Q: What does PBE+D3(BJ) give for ordered GaTe0.5S0.5 (P-6m2, No. 187)?
A: The V/N is 25.6 Å³ per atom.

Task: estimate the GFN1-xTB (tight binding) result for Ga4As3P (P-43m).
Answer: V/N 23.6 Å³ per atom

Task: estimate the WC result for the (0001) hexagonal rubidium arsenide surface (16.3 Å thin film).
Answer: electron affinity (EA) 0.78 eV

Q: What does HSE03 give for a sheet of Ga4In2S5Se?
A: The calculated largest energy gap near the Fermi level is 2.359 eV and the calculated HOMO-LUMO energy gap ΔE_HL is 2.359 eV.

Q: What does DFT (PBEsol) give for substitutional copper on the magnesium site (site 2 of 2) in GeMgO5Ti (Amm2, No. 38) (substituted fraction x = 1/6)?
A: The cell length a is 9.847 angstrom, the b-axis lattice constant is 3.694 angstrom, the c lattice constant is 9.729 angstrom, the average nearest-neighbor distance at the 6-coordinate dopant site is 2.138 angstrom and the relative change in volume per atom is 0.072 %.

Q: What does HSE06@PBE give for a sheet of ordered GaTe0.5Se0.25S0.25 (Cm, No. 8) (number of layers: 2)?
A: The calculated VBM–CBM gap is 1.73 eV.

Task: estimate the HSE03 result for the (100) rutile titanium dioxide surface (P42/mnm, No. 136) (9.2 Å thin film).
Answer: calculated VBM–CBM gap 3.78 eV
As measured, bulk TiO2 (rutile, P42/mnm) has a band gap of 3.1 eV (bulk).

Q: What does DFT (PBEsol) give for the (001) surface of B20 CoSi (P213) (4.4 Å film)?
A: The vacuum work function is 4.62 eV.
Experiment gives CoSi (P213) a work function of 4.87 eV (polycrystal).